Computed values

- Ti2Pd3 in C2/m: PET-OMat-S (machine-learned potential) E_form -0.58 eV/atom
- tetragonal Ag2ZnGeTe4 in I-42m: r2SCAN+SOC E_form -0.19 eV/atom
- Y2CuZn in P4/mmm: HSE06 Θ_D (elastic) 297.8 K
- hexagonal HfMoNi6 in P-6m2: PET-OMat-S (machine-learned potential) volume per atom 12.3 Å^3/atom